{"compound": "monoclinic CaMgO4", "space_group": "P21/c", "system": "P-1 configuration, 67% heteroatomic pairs", "method": "MACE-MPA-0 (machine-learned potential)", "cell volume per atom [Å3/atom]": 11.6}
{"compound": "orthorhombic HfZrV6Ge4", "space_group": "Amm2", "system": "(001) biaxial strain, ε = -1.2%", "method": "r2SCAN", "cell volume per atom [Å3/atom]": 15.1}
{"compound": "rhombohedral TaIr3O8", "space_group": "R-3", "method": "TM", "formation energy per atom [eV atom⁻¹]": -1.29}
{"compound": "tetragonal NbRhAu", "space_group": "I4mm", "method": "revTPSS", "near-Fermi-level density of states (DOS, window half-width ≈ 0.2 eV) [states/eV per atom]": 0.655, "mean Fermi velocity ⟨vF⟩ [10⁵ m/s]": 3.393}
{"compound": "Fe", "space_group": "Fm-3m", "system": "+2.4% shear strain between [001] and [110]", "method": "r2SCAN", "remark": "doubtful", "shearing stress (τ) [GPa]": -0.785}
{"compound": "Li2MnZrSe4", "space_group": "P2/m", "system": "spins ferromagnetic", "method": "r2SCAN", "unit-cell parameter a [Å]": 6.676, "unit cell dimension b [Å]": 3.848, "lattice parameter c [Å]": 6.749, "D_calc [g cm⁻³]": 4.830, "nearest-neighbor distance averaged over all atoms [Å]": 2.704, "∠(a, c) of the conventional cell [deg]": 109.3}
{"compound": "orthorhombic InGa3AsP3", "space_group": "Amm2", "method": "PET-OMat-S (machine-learned potential)", "cell volume per atom [Å3/atom]": 23.0}
{"compound": "triclinic C12H12Br2Cl2CuN2", "space_group": "P-1", "system": "(001) biaxial strain, ε = +3%", "method": "HSE06+D3", "calculated bandgap [eV]": 2.90}
{"compound": "C10H4Cl2N2S", "space_group": "P-1", "system": "at 1.5 GPa", "method": "r2SCAN", "calculated bandgap [eV]": 1.59}
{"compound": "tetragonal MnOF", "space_group": "P41212", "method": "PBEsol", "remark": "not the ground state", "total magnetic moment per atom [μB per atom]": 1.33}
{"compound": "D022 titanium trialuminide", "method": "r2SCAN", "near-Fermi-level density of states (DOS, window half-width ≈ 0.2 eV) [states/eV per atom]": 0.411, "mean Fermi velocity ⟨vF⟩ [10⁵ m/s]": 4.967}
{"compound": "monoclinic In2Al10AsP7Sb4", "space_group": "Cm", "method": "r2SCAN", "average distance from the In site to its 4 nearest neighbors [Å]": 2.540}
{"compound": "CoPd3", "space_group": "P4/nmm", "method": "HSE06", "near-Fermi-level density of states (DOS, window half-width ≈ 0.2 eV) [states/eV per atom]": 0.624, "degree of spin polarisation around EF [%]": -67.02}
{"compound": "tetragonal CaCo2Pb2", "space_group": "I4/mmm", "method": "HSE06", "formation energy per atom [eV atom⁻¹]": 0.36}
{"compound": "CF4", "space_group": "C2/c", "method": "HSE06+D3", "remark": "without LO-TO splitting", "ω_max(Γ) [1/cm]": 1333}
{"compound": "hexagonal ErTi3N4", "space_group": "P63/mmc", "method": "BEEF-vdW", "near-Fermi-level density of states (DOS, window half-width ≈ 0.4 eV) [states/eV per atom]": 0.770, "degree of spin polarisation around EF [%]": -54.41, "largest local magnetic moment (spin contribution) [μB]": 2.470}